Formula & Symmetry & observed & Method & Remark & Formation energy from the elements [eV atom⁻¹] \\
\hline
Cu₇Ru & Fm3̄m, cubic & - & r²SCAN & - & 0.15 \\
AgAl₂Te₄ & P4̄2m, tetragonal & - & HSE & - & -0.41 \\
OV & P6₃mc, hexagonal & OV (Fm-3m): formation enthalpy -100 kcal/mol (298 K) & DFT-LDA & doubtful: it includes the strain energy of another functional's geometry & -2.00 \\
Au₃Pt₂Y₃ & P6̄2m, hexagonal & - & HSE & doubtful: it includes the strain energy of another functional's geometry & -1.10 \\
BaCaNi2Si2 & P4mm & - & GGA-PBEsol & - & -0.55 \\
InLiNbRh & F4̄3m, cubic & - & r²SCAN & - & -0.45 \\
AsF₃O₄Sn₃ & R3, rhombohedral & - & HSE & - & -1.73 \\
CuSc₆SeTe & P6̄2m, hexagonal & - & HSE & doubtful: it includes the strain energy of another functional's geometry & -0.74 \\
WRh3 & I4/mmm & - & r²SCAN & - & -0.24 \\
FeCo4Ni & P6/mmm & - & GGA-PBEsol & - & 0.08 \\
BaCaSr₄ & Amm2, orthorhombic & - & r2SCAN+SOC & doubtful: it includes the strain energy of another functional's geometry & 0.02 \\
CoFe₁₄Pt & I4/mmm, tetragonal & - & r²SCAN & doubtful: it includes the strain energy of another functional's geometry & -0.09 \\
MnP₂PdZr₄ & Pm, monoclinic & - & SCAN & doubtful: it includes the strain energy of another functional's geometry & -0.98 \\
NbCoCu4 & F-43m & - & MS1 & doubtful: it includes the strain energy of another functional's geometry & 0.09 \\
Au₂IrMg₃ & P4/mmm, tetragonal & - & HSE & doubtful: it includes the strain energy of another functional's geometry & -0.55 \\
AuNi₂Sn₄ & R3̄m, rhombohedral & - & optPBE-vdW & - & -0.19 \\